hexagonal PbTe [P6$_3$/mmc, No. 194], -0.8% uniaxial strain along [11-20] by SevenNet-l3i5 (machine-learned potential) -> lowest Γ-point phonon frequency excluding acoustic modes (imaginary reported as negative) 19.92 cm-1
tetragonal Fe$_2$ErSi$_2$ [I4/mmm, No. 139], +2% biaxial strain in the (001) plane by r2SCAN meta-GGA (remark: doubtful) -> electronic density of states near the Fermi level (within about 0.2 eV) 0.839 states/eV per atom, E$_{strain}$ 6.276 meV atom⁻¹, ⟨σ$_∥$⟩ (tension positive) 4.526 GPa
Na2Al2SSe3 [C2] by DFT (PBEsol) -> calculated bandgap 2.74 eV
La2Sc3P4As [Imm2], +2.4% biaxial strain in the (010) plane by CHGNet 0.3.0 (machine-learned potential) -> lowest Γ-point phonon frequency excluding acoustic modes (imaginary reported as negative) 45.65 cm-1
Ca2O5I [C2] by SevenNet-0 (machine-learned potential) -> mean atomic volume 16.5 Å3/atom
orthorhombic VNiCoSi$_3$ [I2$_1$2$_1$2$_1$, No. 24] by PET-OMat-S (machine-learned potential) -> K$_0$ 157 GPa
triclinic PbCuGeAs$_3$ [P1, No. 1] by DFT (PBEsol) -> mean atomic volume 24.3 Å3/atom
Y2ScRh3Ni3In3 [Imm2], +1% biaxial strain in the (010) plane, other dimensions held by DFT (PBEsol) -> lowest Γ-point phonon frequency excluding acoustic modes (imaginary reported as negative) 52.56 cm-1
tetragonal Rh$_2$Sc$_2$TeS [P-4m2, No. 115] by r2SCAN meta-GGA -> largest normal-mode wavenumber at the simulation cell's Brillouin-zone center 284.0 cm-1, mixing energy relative to ScRhTe and ScRhS in the F-43m structure 49.15 meV atom⁻¹
tetragonal Al$_2$Ga$_2$Mg [I4/mmm, No. 139] by MACE-MPA-0 (machine-learned potential) -> formation enthalpy -0.04 eV atom⁻¹
tetragonal HgMg$_4$O$_5$ [I4/m, No. 87] by DFT (PBEsol) -> electron effective mass m* 0.28 m₀
Hf2PdAl3 [R-3m] by PBEsol+SOC -> electronic density of states near the Fermi level (within about 0.2 eV) 0.868 states/eV per atom
PdCuIn2 [P4/mmm] by DFT (PBEsol) -> direction-averaged ρλ 11.35 10⁻¹⁶ Ω m², resistivity–mean free path product in the basal plane 11.66 10⁻¹⁶ Ω m², ρλ along the c-axis 10.79 10⁻¹⁶ Ω m², Poisson's ratio from the Hill-averaged bulk and shear moduli 0.396, polycrystalline longitudinal elastic wave velocity v$_l$ 3.880 km/s, S-wave velocity of the polycrystalline material 1.609 km/s
FeB-type HfSi [Pnma, No. 62], at 5 GPa by DFT-LDA -> electronic density of states near the Fermi level (within about 0.2 eV) 0.226 states/eV per atom
monoclinic Sr$_4$O$_3$F$_2$ [C2/m, No. 12] by r2SCAN meta-GGA -> mean atomic volume 18.9 Å3/atom
ReNi2 [Cmcm] by SevenNet-0 (machine-learned potential) -> K$_0$ 267 GPa